With DFT-r2SCAN, we obtain for antiperovskite Mn$_{3}$PtN a computed band-gap energy of 0.00 eV.